First-principles data

- methylated amorphous SiO2 (a model of SiOCH), with 2.8 Si-CH3 and 1.4 OH per nm², carrying the product of O-H* + Ru(dmpd)2 → O-Ru(dmpd)* + Hdmpd, reaction Ru(dmpd)* + H2 → RuH(dmpd)* + H* (with that H on an atom that held the fragment), 1.45 nm² cell: HSE06-D3(BJ)//r²SCAN+rVV10 (remark: not checked against measurements; one patch of a glass that a learned potential made; the precursor's own reaction is doubtful; the slab may have a lower form) energy barrier with respect to the adsorbed state 0.98 eV, transition-state energy relative to the separated reactants 0.44 eV, adsorbed-product state energy with respect to the isolated reactants 0.31 eV
- clean (100) surface of TiN, bis(1-dimethylamino-2-propoxo)copper adsorbed on a full inhibitor layer of aniline (bound by aniline → C6H6N* + ½ H2; 4.5 per nm²), less one molecule per cell,, supercell area of 1.78 nm²: rev-vdW-DF2//r²SCAN+rVV10 (remark: not checked against measurements; its electronic state is in doubt) molecular adsorption energy (negative if bound) -0.76 eV
- bare (110) face of tungsten, MoCl5 adsorbed on a full inhibitor layer of pinacolborane (bound by HBpin → BC6H12O2* + ½ H2; 2.7 per nm²), less one molecule per cell,, 1.48 nm² periodic slab, gas held at 10 Pa: transition-state theory on rev-vdW-DF2//r²SCAN+rVV10 (remark: not checked against measurements; with estimated vibrations) log10 θeq of the intact molecule at 400 °C, neglecting reactions 0.0
- a-HfO2 (6.7 OH/nm²), reaction Ge2H6 → GeH2(GeH3)* + H*, supercell area of 1.19 nm²: r²SCAN+rVV10 (remark: one patch of a glass that a learned potential made; other bonds change too; the product is barely a minimum) d_Ge-O (new bond, product state) 1.88 Å, d_H-Hf (new bond, product state) 1.95 Å
- bare (111) face of copper, Si(NCO)4 adsorbed on a full inhibitor layer of aniline (bound by aniline → C6H6N* + ½ H2; 5.4 per nm²), less one molecule per cell,, supercell area of 1.48 nm²: r²SCAN+rVV10 (remark: not checked against measurements) molecular adsorption energy (negative if bound) -0.47 eV
- bare Ru(0001), reaction [C2H3O2]* + Ru(cymene)(chd) → [C2H3O2]Ru(cymene)* + chd (Ru(cymene)(chd) = (1,3-cyclohexadiene)(p-cymene)ruthenium) at a full inhibitor layer of acetic acid (bound by AcOH → C2H3O2* + ½ H2; 7.6 per nm²), 1.57 nm² cell, gas at 10 Pa: transition-state theory on r²SCAN+rVV10 (remark: not checked against measurements; from a constrained structure, not a true saddle; the constraint may raise the top; with estimated vibrations) decadic logarithm of the reaction probability per incident molecule at 250 °C -31.0